AlB2-type YSi₂ (+2.4% shear strain between [0001] and [1-100]) was studied in SevenNet-0 (machine-learned potential), where its ΔE vs. the undeformed cell equals 0.736 meV/atom and its τ_shear equals 0.513 GPa.
Within PBEsol, In₅P₄Sb [Imm2] (-3.6% biaxial strain in the (100) plane) is found to have a ΔE vs. the undeformed cell of 25.73 meV/atom and a mean biaxial stress (tension positive) of -4.294 GPa.
Within AM05, chalcopyrite ZnSiP₂ [I4̄2d] (-1% uniaxial strain along [110]) is found to have a ΔE vs. the undeformed cell of 0.884 meV/atom and a longitudinal stress in uniaxial tension (+) or compression (−) of -1.448 GPa.
wurtzite InN (-1.6% uniaxial strain along [11-20]) was studied in PET-MAD-S 1.6 (machine-learned potential), where its ΔE vs. the undeformed cell equals 1.894 meV/atom and its longitudinal stress in uniaxial tension (+) or compression (−) equals -2.486 GPa.
Within PET-OMat-S (machine-learned potential), MgZnTe2 [P-4m2] (+0.5% biaxial strain in the (100) plane) is found to have a ΔE vs. the undeformed cell of 0.386 meV/atom and a mean biaxial stress (tension positive) of 0.366 GPa.
Within PET-OMat-S (machine-learned potential), cubic BaF2 [Fm-3m] (+0.8% biaxial strain in the (110) plane) is found to have a ΔE vs. the undeformed cell of 0.743 meV/atom and a mean biaxial stress (tension positive) of 0.703 GPa.
NbTaK₂O₆ [Imm2] (+2% biaxial strain in the (010) plane, other dimensions held) was studied in PBEsol, where its ΔE vs. the undeformed cell equals 8.888 meV/atom and its mean biaxial stress (tension positive) equals 4.999 GPa.
ZrS₃ [P2₁/m] (-1.5% uniaxial strain along [010]) was studied in r2SCAN+D3(BJ), where its ΔE vs. the undeformed cell equals 2.223 meV/atom and its longitudinal stress in uniaxial tension (+) or compression (−) equals -2.306 GPa.
Within MACE-MPA-0 (machine-learned potential), LaSe₂ [Immm] (+2.25% biaxial strain in the (010) plane) is found to have a ΔE vs. the undeformed cell of 6.019 meV/atom and a mean biaxial stress (tension positive) of 1.396 GPa.
cubic BAs [F-43m] (+2% uniaxial strain along [001]) was studied in WC, where its ΔE vs. the undeformed cell equals 3.989 meV/atom and its longitudinal stress in uniaxial tension (+) or compression (−) equals 4.979 GPa.
SnSiGe₂ [P4̄m2] (-2.25% biaxial strain in the (001) plane, other dimensions held) was studied in PBEsol, where its ΔE vs. the undeformed cell equals 12.50 meV/atom and its mean biaxial stress (tension positive) equals -3.729 GPa.
delafossite InAgO₂ [R3̄m] (-1.6% biaxial strain in the (11-20) plane) was studied in PBEsol, where its ΔE vs. the undeformed cell equals 6.430 meV/atom and its mean biaxial stress (tension positive) equals -4.231 GPa.
Within r2SCAN, B3 BeS (+2% biaxial strain in the (110) plane, other dimensions held) is found to have a ΔE vs. the undeformed cell of 8.283 meV/atom and a mean biaxial stress (tension positive) of 4.545 GPa.
PtAu5 [Cmmm] (-3.6% biaxial strain in the (100) plane) was studied in EAM (force field), where its ΔE vs. the undeformed cell equals 17.95 meV/atom and its mean biaxial stress (tension positive) equals -4.944 GPa.
Within PET-MAD-S 1.6+D3(BJ) (machine-learned potential), SnHf₂Se₆ [P3̄m1] (+1.5% biaxial strain in the (0001) plane, other dimensions held) is found to have a ΔE vs. the undeformed cell of 4.864 meV/atom and a mean biaxial stress (tension positive) of 1.950 GPa.
Within PET-OMat-S+D3(BJ) (machine-learned potential), Mg₃HgSe₃Te [P3m1] (+2.4% biaxial strain in the (11-20) plane, other dimensions held) is found to have a ΔE vs. the undeformed cell of 9.437 meV/atom and a mean biaxial stress (tension positive) of 2.139 GPa.
ZnMgO₂ [P6̄m2] (+0.8% uniaxial strain along [1-100]) was studied in rigid-ion Morse (force field), where its ΔE vs. the undeformed cell equals 0.130 meV/atom and its longitudinal stress in uniaxial tension (+) or compression (−) equals 0.486 GPa.
Within LAK, AgF [P6₃/mmc] (-2.4% biaxial strain in the (0001) plane) is found to have a ΔE vs. the undeformed cell of 3.336 meV/atom and a mean biaxial stress (tension positive) of -1.162 GPa.
PbTe [P6₃/mmc] (-0.8% uniaxial strain along [11-20]) was studied in MS2, where its ΔE vs. the undeformed cell equals 0.230 meV/atom and its longitudinal stress in uniaxial tension (+) or compression (−) equals -0.254 GPa.
Within r2SCAN, InAlGa₂As₃Sb [Cm] (+1% biaxial strain in the (100) plane) is found to have a ΔE vs. the undeformed cell of 2.267 meV/atom and a mean biaxial stress (tension positive) of 1.395 GPa.
Within r2SCAN, CdMgSe₂ [P4̄m2] (-3.6% biaxial strain in the (001) plane) is found to have a ΔE vs. the undeformed cell of 11.22 meV/atom and a mean biaxial stress (tension positive) of -1.827 GPa.
Within GFN1-xTB (tight binding), WZ InP (-4.5% biaxial strain in the (10-10) plane, other dimensions held) is found to have a ΔE vs. the undeformed cell of 60.38 meV/atom and a mean biaxial stress (tension positive) of -8.872 GPa.
Within PBEsol, Mg₂BaO₃ [Immm] (-0.75% biaxial strain in the (010) plane) is found to have a ΔE vs. the undeformed cell of 1.001 meV/atom and a mean biaxial stress (tension positive) of -1.567 GPa.
ferroelectric NbLiO₃ [R3c] (+2% biaxial strain in the (0001) plane) was studied in BLYP, where its ΔE vs. the undeformed cell equals 5.282 meV/atom and its mean biaxial stress (tension positive) equals 3.680 GPa.
Pb₂SrCs₂Se₄ [C2/m] (-1.5% biaxial strain in the (001) plane, other dimensions held) was studied in optPBE-vdW, where its ΔE vs. the undeformed cell equals 2.785 meV/atom and its mean biaxial stress (tension positive) equals -0.775 GPa.
hexagonal CrSi₂ (-3% biaxial strain in the (0001) plane) was studied in PBEsol, where its ΔE vs. the undeformed cell equals 32.83 meV/atom and its mean biaxial stress (tension positive) equals -16.05 GPa.
Within r2SCAN, Cd₂K₂OSe₂ [C2/m] (+3% biaxial strain in the (010) plane, other dimensions held) is found to have a ΔE vs. the undeformed cell of 8.619 meV/atom and a mean biaxial stress (tension positive) of 1.696 GPa.
Mg8SeSTe6 [Pm] (+2% uniaxial strain along [010], other dimensions held) was studied in PET-MAD-S 1.6+D3(BJ) (machine-learned potential), where its ΔE vs. the undeformed cell equals 2.321 meV/atom and its longitudinal stress in uniaxial tension (+) or compression (−) equals 1.195 GPa.
BaTa2O6 [P-31m] (+1.6% biaxial strain in the (0001) plane, other dimensions held) was studied in r2SCAN, where its ΔE vs. the undeformed cell equals 7.914 meV/atom and its mean biaxial stress (tension positive) equals 5.275 GPa.
Within PET-OMat-S+D3(BJ) (machine-learned potential), MgTe [R3̄m] (+2% uniaxial strain along [11-20]) is found to have a ΔE vs. the undeformed cell of 1.077 meV/atom and a longitudinal stress in uniaxial tension (+) or compression (−) of 0.550 GPa.
Within r2SCAN, ZnCd₃O₄ [P4̄3m] (-0.5% biaxial strain in the (110) plane) is found to have a ΔE vs. the undeformed cell of 0.291 meV/atom and a mean biaxial stress (tension positive) of -0.616 GPa.
Within PBEsol, Zn₂MgS₂Se [P3m1] (-1% biaxial strain in the (0001) plane) is found to have a ΔE vs. the undeformed cell of 1.866 meV/atom and a mean biaxial stress (tension positive) of -1.299 GPa.